Simulation summary

1. β-Si3N4 (0001) facet functionalized with NH2 at 6.0/nm² and NH at 6.0/nm², C atom (in C4H14HfN3; bonded to 3 H and N; one of 4 alike) of the adsorbed product of the step N-Hf(NMe2)3* + NH3 → N-Hf(NH2)(NMe2)2* + HNMe2 (earlier: Hf(NMe2)4 binds at N-H and loses NMe2 as HNMe2), coverage 0.67 per nm²: r2SCAN on r2SCAN+rVV10 geometries (remark: the product may have lower forms) Bader charge of C (ground state) 0.43 e, Bader charge of C (with the core hole, counting its charge) -0.73 e, adsorbate's gain of Bader electrons with the core hole (which overstates the charge transfer) 0.14, range of the initial-state C 1s shifts over the like atoms (highest less lowest) 0.28 eV
2. pristine molybdenum (110) substrate, C atom (bonded to 3 H and C; one of 3 alike) of intact adsorbed (2,4-dimethylpentadienyl)(ethylcyclopentadienyl)ruthenium, coverage 0.89 per nm²: r2SCAN on r2SCAN+rVV10 geometries (remark: partly dissociated, with a bond stretched by over 18%; the hole is probably overscreened in this small cell; a charge-transfer final state, so the main line may lie higher) Bader charge of C (with the core hole, counting its charge) -1.14 e, adsorbate's gain of Bader electrons with the core hole (which overstates the charge transfer) 0.84
3. bare (100) face of TiN, C atom (in C5H5; bonded to H and 2 C; one of 3 alike) of the adsorbed product of the step RuCp2 → Ru(C5H5)* + C5H5*, coverage 0.86 per nm²: r2SCAN on r2SCAN+rVV10 geometries (remark: the product may have lower forms) Bader charge of C (ground state) -0.07 e, Bader charge of C (with the core hole, counting its charge) -1.26 e, adsorbate's gain of Bader electrons with the core hole (which overstates the charge transfer) 0.55
4. (2×1)-reconstructed Si(100) surface with one Si–OH and one Si–H per dimer, all Si–OH on the same side of the row, C atom (in C6H16HfN2; bonded to 2 H, N and C; one of 2 alike) of the adsorbed product of the step O-H* + O-Hf(NEtMe)3* → (O)2Hf(NEtMe)2* + HNEtMe (earlier: Hf(NEtMe)4 binds at O-H and loses NEtMe as HNEtMe), coverage 0.85 per nm²: r2SCAN on r2SCAN+rVV10 geometries (remark: the product may have lower forms) Bader charge of C (ground state) 0.40 e, Bader charge of C (with the core hole, counting its charge) -0.72 e, adsorbate's gain of Bader electrons with the core hole (which overstates the charge transfer) 0.13, range of the initial-state C 1s shifts over the like atoms (highest less lowest) 0.07 eV
5. amorphous SiO2 surface with OH at an areal density of 4.1 nm⁻², C atom (in C5H15N2Si; bonded to 3 H and N; one of 4 alike) of the adsorbed product of the step O-H* + SiMe2(NMe2)2 → O-SiMe(NMe2)2* + CH4, coverage 0.69 per nm²: r2SCAN on r2SCAN+rVV10 geometries (remark: one small patch, and a learned potential made the glass; the surface is metastable, as it has a lower form; the product may have lower forms) Bader charge of C (ground state) 0.43 e, Bader charge of C (with the core hole, counting its charge) -0.76 e, adsorbate's gain of Bader electrons with the core hole (which overstates the charge transfer) 0.05, range of the initial-state C 1s shifts over the like atoms (highest less lowest) 0.43 eV
6. pristine ruthenium (0001) substrate, C atom (in C4H9S; bonded to 3 H and C) of reacted BuSH (split into C4H9S (on Ru) and H (on Ru)), coverage 0.99 per nm²: r2SCAN on r2SCAN+rVV10 geometries (remark: other products may be lower) Bader charge of C (ground state) 0.00 e, Bader charge of C (with the core hole, counting its charge) -1.13 e, adsorbate's gain of Bader electrons with the core hole (which overstates the charge transfer) 0.38
7. amorphous HfO2 surface with OH at an areal density of 6.7 nm⁻², C atom (bonded to 3 H and Si; one of 3 alike) of intact adsorbed SiMe3(OEt), coverage 0.84 per nm²: r2SCAN on r2SCAN+rVV10 geometries (remark: one small patch, and a learned potential made the glass) Bader charge of C (ground state) -0.73 e, Bader charge of C (with the core hole, counting its charge) -1.43 e, adsorbate's gain of Bader electrons with the core hole (which overstates the charge transfer) 0.09, range of the initial-state C 1s shifts over the like atoms (highest less lowest) 0.41 eV
8. hydroxylated α-Al2O3(0001) (15.3 bridging OH/nm²), C atom (bonded to 2 O and C) of intact adsorbed CF3COOH, coverage 0.73 per nm²: r2SCAN on r2SCAN+rVV10 geometries (remark: partly dissociated, with a bond stretched by over 18%; less sure, as electrons probably drifted into a level that the hole pulls down) Bader charge of C (with the core hole, counting its charge) 0.58 e, adsorbate's gain of Bader electrons with the core hole (which overstates the charge transfer) 0.19
9. bare Rh(111), C atom (bonded to 3 H and Si; one of 3 alike) of intact adsorbed SiMe3(OMe), coverage 1.01 per nm²: r2SCAN on r2SCAN+rVV10 geometries Bader charge of C (ground state) -0.78 e, Bader charge of C (with the core hole, counting its charge) -1.45 e, adsorbate's gain of Bader electrons with the core hole (which overstates the charge transfer) 0.34, range of the initial-state C 1s shifts over the like atoms (highest less lowest) 0.16 eV
10. Ir(111), with a quarter layer of O in fcc hollows (2×2), C atom (in C5H4N; bonded to N and C, and to O of the surface) of reacted pyridine (split into C5H4N (on Ir and O) and H (on Ir)), coverage 0.98 per nm²: r2SCAN on r2SCAN+rVV10 geometries (remark: other products may be lower) Bader charge of C (ground state) 1.20 e, Bader charge of C (with the core hole, counting its charge) -0.05 e, adsorbate's gain of Bader electrons with the core hole (which overstates the charge transfer) 1.17
11. pristine tungsten (110) substrate, C atom (in C10H10Hf; bonded to H, 2 C and Hf, and to W of the surface) of reacted HfCp2Me2 (split into C10H10Hf (on W) and 2 × CH3 (on W)), coverage 0.88 per nm²: r2SCAN on r2SCAN+rVV10 geometries (remark: other products may be lower) Bader charge of C (ground state) -0.28 e, Bader charge of C (with the core hole, counting its charge) -1.30 e, adsorbate's gain of Bader electrons with the core hole (which overstates the charge transfer) 0.81
12. pristine copper (111) substrate, C atom (bonded to 3 H and C; one of 2 alike) of intact adsorbed acetone, coverage 1.14 per nm²: r2SCAN on r2SCAN+rVV10 geometries Bader charge of C (ground state) -0.08 e, Bader charge of C (with the core hole, counting its charge) -1.14 e, adsorbate's gain of Bader electrons with the core hole (which overstates the charge transfer) 0.55, range of the initial-state C 1s shifts over the like atoms (highest less lowest) 0.20 eV
13. 4H-silicon carbide (No. 186), defect pair of a substitutional fluorine impurity at the carbon site and a substitutional phosphorus impurity at the silicon site, 4H polytype, charge 0, on the Si site with 4 C at 1.89 to 1.90 Å and the C site with 4 Si at 1.89 Å, atom: C with 1 P at 1.88 Å and 3 Si at 1.88 to 1.92 Å, 1.9 Å from the defect: r2SCAN Bader charge of C (ground state) -2.43 e, change in the Bader charge of C (from the perfect crystal) 0.30 e
14. clean C54-TiSi2(001), C atom (bonded to O and W; C-O 1.15 Å, C-W 2.01 Å; one of 2 alike) of intact adsorbed W(CO)6, coverage 0.64 per nm²: r2SCAN on r2SCAN+rVV10 geometries (remark: the thin slab distorts; the surface is metastable, as it has a lower form; at best metastable, as a reacted form is lower) Bader charge of C (ground state) 0.85 e, Bader charge of C (with the core hole, counting its charge) 0.21 e, adsorbate's gain of Bader electrons with the core hole (which overstates the charge transfer) 0.82, range of the initial-state C 1s shifts over the like atoms (highest less lowest) 0.06 eV
15. bare (110) face of RuAl, C atom (in CH3; bonded to 3 H, and to 2 Ru and Al of the surface) of reacted SiMe3(OMe) (split into C3H9OSi (on Al and Ru) and CH3 (on Al and Ru)), coverage 1.00 per nm²: r2SCAN on r2SCAN+rVV10 geometries (remark: other products may be lower) Bader charge of C (ground state) -0.61 e, Bader charge of C (with the core hole, counting its charge) -1.28 e, adsorbate's gain of Bader electrons with the core hole (which overstates the charge transfer) 0.63
16. amorphous InGaZnO4 surface with OH at an areal density of 6.9 nm⁻², C atom (bonded to O, and to O and Ga of the surface) of intact adsorbed CO, coverage 0.86 per nm²: r2SCAN on r2SCAN+rVV10 geometries (remark: one small patch, and a learned potential made the glass; the surface is metastable, as it has a lower form; at best metastable, as a reacted form is lower; a bond of the surface opens; less sure, as electrons probably drifted into a level that the hole pulls down) Bader charge of C (with the core hole, counting its charge) 0.48 e, adsorbate's gain of Bader electrons with the core hole (which overstates the charge transfer) 1.06